Task: estimate the HSE06 result for ScSe3Y (space group C2).
Answer: theoretical direct gap E_g^dir 2.27 eV and theoretical band gap with SOC 1.37 eV

Task: estimate the r2SCAN+rVV10 result for BiCaHf (space group P4/nmm).
Answer: Ca-site V_zz -1.47 ×10²¹ V/m², electric field gradient asymmetry η at the calcium nucleus 0.00, magnitude of e²qQ/h at the Ca site 1.45 MHz, frequency of the uppermost Ca NQR line 0.310 MHz, Hf-site V_zz 12.9 ×10²¹ V/m² and electric field gradient asymmetry η at the hafnium nucleus 0.00

Task: estimate the r2SCAN result for Sr2BiScO6 (space group R-3).
Answer: E_form -2.7 eV atom⁻¹

Task: estimate the r2SCAN shifted to the HSE06 gap + SOC result for BiBr6HgK (space group P312).
Answer: RI (long-wavelength limit) 2.06, ε_∞ 4.23, real part of the complex refractive index at 589 nm 2.17, Δn (long-wavelength limit) 0.033, double refraction for 589 nm light 0.044 and Abbe value 11

Task: estimate the r2SCAN result for MgPt9Sb2 (space group P4/mmm).
Answer: E_form -0.3 eV atom⁻¹

Task: estimate the r2SCAN+U result for LaNiO6RuSr (space group Pc).
Answer: K_0 161 GPa

Q: What does r2SCAN give for Ba3InNb2O9 (space group P-3m1)?
A: The cell volume per atom is 14 Å³/atom.

Q: What does r2SCAN give for CoFe2RuSb8 (space group P2/m)?
A: The n(Sb 5s) per atom summed over filled states is 1.7, the Sb 5s-band center vs. E_F (occupied states) is -9.45 eV, the n(Sb 5p) per atom summed over filled states is 3.3 and the Sb 5p-band center vs. E_F (occupied states) is -3.31 eV.

Task: estimate the r2SCAN result for TaZn6Zr (space group P4/mmm).
Answer: K_0 124 GPa

Task: estimate the r2SCAN result for GaIr4Y4 (space group C2/m).
Answer: shortest Ir–Ga bond length 2.54 Å, minimum Ir–Ir interatomic distance 2.59 Å and shortest Y–Ir bond length 2.87 Å

Q: What does r2SCAN give for AuORb (space group I4/mmm)?
A: The magnitude of e²qQ/h at the O site is 7.26 MHz and the frequency of the uppermost O NQR line is 2.14 MHz.

Task: estimate the r2SCAN result for Ga7Sr2Zn (space group P-4m2).
Answer: R at λ = 450 nm 60 %, R at λ = 550 nm 58 %, R at λ = 633 nm 59 % and R at λ = 650 nm 58 %

Task: estimate the r2SCAN result for Ag2BiS4Y (space group P2/m).
Answer: n(Ag 4d) per atom summed over filled states 9.9, barycentre of the filled part of the Ag 4d band referenced to the valence band edge E_v -3.36 eV, n(Y 4d) per atom summed over filled states 1.7, n(Bi 6s) per atom summed over filled states 2.0, barycentre of the filled part of the Bi 6s band referenced to the valence band edge E_v -10.51 eV and n(Bi 6p) per atom summed over filled states 2.1

Task: estimate the r2SCAN result for Ag2BaP4 (space group Fddd).
Answer: avg. Bader vol. (Ba) 27.0 Å³, avg. Bader vol. (Ag) 20.9 Å³ and avg. Bader vol. (P) 21.1 Å³

Q: What does r2SCAN give for Rh2Sc2Zr3 (space group C2/m)?
A: The real dielectric function ε_1(633 nm) is -1.3 and the imaginary dielectric function ε_2(633 nm) is 21.

Task: estimate the r2SCAN+U result for KO12P3V2 (space group Cc).
Answer: E_form -2.5 eV atom⁻¹

Task: estimate the r2SCAN result for Sc4Pd5Cu (space group P4/mmm).
Answer: K_0 127 GPa

Q: What does r2SCAN give for AlCGaSc2 (space group P4/mmm)?
A: The plasma frequency ω_p is 2.29 eV, the root mean square (RMS) electron velocity on the Fermi surface is 5.22 ×10⁵ m/s, the λ × ρ_0 is 51.5 ×10⁻¹⁶ Ω m², the minimum plasma frequency is 2.27 eV, the maximum plasma frequency is 2.31 eV and the resistivity–mean free path product along the best axis is 48.3 ×10⁻¹⁶ Ω m².

Q: What does r2SCAN give for Nb3Fe4B7 (space group Cmcm)?
A: The minimum B–B interatomic distance is 1.76 Å, the shortest Fe–B bond length is 2.05 Å and the shortest Nb–B bond length is 2.38 Å.

Q: What does r2SCAN give for CoFeNi6 (space group P4/mmm)?
A: The absorption cross section per particle volume (C_abs/V) for a small sphere immersed in water, 400 to 700 nm is 12 μm²/μm³ and the absorption cross section per particle volume (C_abs/V) for a small sphere immersed in water, 700 to 1350 nm is 3.7 μm²/μm³.

Task: estimate the r2SCAN result for Al2CO (space group P-4m2).
Answer: effective mass of electrons in the (001) plane 0.51 mₑ and electron effective mass along the c axis 0.16 mₑ

Q: What does r2SCAN give for AsFeO (space group P21/c)?
A: The cell volume per atom is 13 Å³/atom.

Task: estimate the r2SCAN result for GaRh2SiSr (space group P4/nmm).
Answer: CIELAB lightness L* 79, CIELAB a* 2, b* (CIELAB color) 5 and metric chroma C*_ab 5

Q: What does r2SCAN+U give for BaNi2O7Sn2 (space group I4/mmm)?
A: The abs(m_spin) on Ni (SOC) is 1.68 μB.

Task: estimate the r2SCAN result for N2SeU2 (space group P-3m1).
Answer: wavelength of the reflectance dip 510 nm and reflectance at the dip 23 %

Q: What does r2SCAN+rVV10 give for C12H24Br2FeN24O6 (space group P-1)?
A: The mean Bader charge on iron atoms is 1.39 e, the mean Bader charge on carbon atoms is 1.07 e, the mean Bader charge on oxygen atoms is -1.25 e, the mean Bader charge on nitrogen atoms is -0.63 e, the mean Bader charge on hydrogen atoms is 0.41 e and the mean Bader charge on bromine atoms is -0.73 e.

Q: What does r2SCAN+U give for Li2Mn5O10 (space group P-1)?
A: The cell volume per atom is 10 Å³/atom.

Task: estimate the r2SCAN+rVV10 result for MgTe (magnesium telluride) (space group P4/m).
Answer: mean Bader charge on magnesium atoms 1.61 e and mean Bader charge on tellurium atoms -1.61 e

Task: estimate the r2SCAN result for Ca2In6O12Ra (space group P-6).
Answer: m_h* (ab plane) 6.0 mₑ and m*_h,∥c 6.4 mₑ

Task: estimate the r2SCAN result for Ge2IrRhSr (space group I-4m2).
Answer: C11 219 GPa, C12 80.1 GPa, C13 56.1 GPa, C33 110 GPa, C44 66.6 GPa and C66 93.8 GPa

Task: estimate the r2SCAN+rVV10 result for C36H34CoN2O6 (space group P-1).
Answer: VB effective density of states at 300 K 4.7e+20 per cm³, separation of the two highest valence bands in the VBM spin channel 0.23 eV and absolute VBM↑–VBM↓ separation 0.51 eV

Task: estimate the r2SCAN+rVV10 shifted to the HSE06 gap result for ClGaSe (space group Pmn21).
Answer: RI (long-wavelength limit) 2.18, ε_∞ 4.74, real part of the complex refractive index at 589 nm 2.27, Δn (long-wavelength limit) 0.105, double refraction for 589 nm light 0.138 and Abbe value 18